DFT-r2SCAN gives the (102) surface plane of FeCuGa in No. 129 a γ$_{surf}$ of 1.55 J/m^2.

DFT-r2SCAN gives the (210) surface plane of ZrFe$_{4}$Al in No. 216 a γ$_{surf}$ of 2.22 J/m^2.

r²SCAN+rVV10 predicts that the (331) surface plane of full-Heusler Ru$_{2}$VGe has a γ$_{surf}$ of 2.43 J/m^2.

DFT-r2SCAN gives the (102) surface plane of SrCa(CO$_{3}$)$_{2}$ in No. 26 (remark: may be polar) a γ$_{surf}$ of 0.69 J/m^2.

DFT-r2SCAN predicts that the (101) surface plane of Zr$_{6}$ON$_{2}$ in No. 58 has a γ$_{surf}$ of 2.22 J/m^2.

r²SCAN+rVV10 gives the (010) surface plane of holmium(III) telluride (Ho$_{2}$Te$_{3}$) in No. 70 a γ$_{surf}$ of 0.53 J/m^2.

DFT-r2SCAN predicts that the (120) surface of AgZn2GaO4 in Pmn21 has a γ$_{surf}$ of 0.91 J/m^2.

DFT-r2SCAN gives the (001) surface plane of Zr$_{3}$GeO$_{8}$ in No. 121 a γ$_{surf}$ of 1.34 J/m^2.